Calculated properties

## Sc₅AsTe₅ in C2/m, (100) surface, 12.0-Å-thick slab
LDA results
remark: doubtful: it includes the strain energy of another functional's geometry
specific surface energy: 1.14 J/m²

## Pt₅Rh₆Ta in Cmmm, (010) surface, 5.8-Å-thick slab
mBEEF results
remark: doubtful: it includes the strain energy of another functional's geometry
specific surface energy: 2.08 J/m²

## Al₃Co₂ in R-3m, (10-11) surface, 7.1-Å-thick slab
PBEsol results
specific surface energy: 1.77 J/m²

## Pt3Ni5 in P4/mmm, (110) surface, 5.6 Å film
MACE-MPA-0 (machine-learned potential) results
specific surface energy: 2.02 J/m²

## HgNaRb₂F₆ in I4/m, (100) surface, 6.1-Å-thick slab
HSE06 results
remark: doubtful: it includes the strain energy of another functional's geometry
specific surface energy: 0.28 J/m²

## ordered Rb₀.₅Li₀.₅Br in Immm, (100) surface, 10.7-Å-thick slab
r²SCAN+rVV10 results
remark: doubtful: it includes the strain energy of another functional's geometry
specific surface energy: 0.32 J/m²

## Ni₆YGe₆ in P6/mmm, (10-11) surface, 7.7-Å-thick slab
HSE06 results
remark: doubtful: it includes the strain energy of another functional's geometry
specific surface energy: 1.32 J/m²

## GaScY in P4/nmm, (100) surface, 8.5-Å-thick slab
PET-MAD-S 1.6 (machine-learned potential) results
specific surface energy: 1.26 J/m²

## RhCaGeSi₂ in I4mm, (100) surface, 8.3-Å-thick slab
SCAN+rVV10 results
remark: doubtful: it includes the strain energy of another functional's geometry
specific surface energy: 1.24 J/m²

## Al₃AsSb₂ in I-4m2, (100) surface, 4.3-Å-thick slab
HSE06 results
specific surface energy: 0.54 J/m²

## Al₂Mo in Cmcm, (001) surface, 9.2-Å-thick slab
r2SCAN results
specific surface energy: 2.40 J/m²

## GaZn₃La₄ in R-3m, (11-20) surface, 5.2-Å-thick slab
PET-OMat-S (machine-learned potential) results
specific surface energy: 0.68 J/m²

## rocksalt GaN, (110) surface, 13.4-Å-thick slab
r2SCAN results
specific surface energy: 2.08 J/m²

## ordered PbSe₀.₈Te₀.₂ in I4/mmm, (100) surface, 8.7-Å-thick slab
BEEF-vdW results
remark: doubtful: it includes the strain energy of another functional's geometry
specific surface energy: 0.29 J/m²

## BeRbF₃ in P2₁2₁2₁, (001) surface, 6.3-Å-thick slab
SevenNet-0 (machine-learned potential) results
specific surface energy: 0.16 J/m²

## CdZn2SeTe2 in I-4m2, (100) surface, 10.7 Å film
PET-OMat-S (machine-learned potential) results
specific surface energy: 0.21 J/m²